Formula & Space group & Method & Magnetic moment per atom [μB/atom] \\
\hline
Mn$_{11}$Sb$_2$O$_{14}$ & R$\bar{3}$m, No. 166 & r2SCAN+U & 0.00 \\